First-principles data

Calculations on LiF in Fm-3m (+1.6% biaxial strain in the (110) plane) with GGA-PBEsol yield a lowest optical phonon frequency at Γ (imaginary shown as negative) of 270.1 cm⁻¹. With GGA-PBEsol, we obtain for La<sub>2</sub>Ni<sub>3</sub>Ge in R-3m, #166 a bulk elastic modulus of 112 GPa. With AM05, we obtain for CoRh<sub>2</sub>Pt in I-4m2, #119 a net magnetization of 0.59 Bohr magnetons per atom. With GGA-PBEsol, we obtain for Ru2Ni3Ag in P4/mmm a lowest optical phonon frequency at Γ (imaginary shown as negative) of 90.30 cm⁻¹. With GGA-PBEsol, we obtain for TiIrAl in P-62m, #189 (remark: doubtful) a phonon contribution to the basal-plane electrical resistivity at room temperature of 91.31 μΩ cm, a c-axis ρ<sub>e</sub>-ph at room temperature of 172.0 μΩ cm, an electron-phonon coupling strength λ of 0.263 and an electron mean free path λ (300 K) of 5.268 nm. With r2SCAN+rVV10, we obtain for TiV<sub>3</sub>NiZn in I4/mmm, #139 an average volume per atom of 13.2 Å³ per atom. With PET-OMat-S (machine-learned potential), we obtain for V<sub>2</sub>SiMoC<sub>4</sub> in P3m1, #156 a G<sub>H</sub> of 53.66 GPa, a Hill-averaged Young's modulus of 147.9 GPa, a C11 of 290.0 GPa, a C12 of 137.9 GPa, a C13 of 152.0 GPa and a C33 of 367.1 GPa. Calculations on SrAuIn<sub>2</sub>Ge in I4mm, #107 ([110] axis strained uniaxially by -0.5%) with GGA-PBEsol yield an average volume per atom of 24.0 Å³ per atom.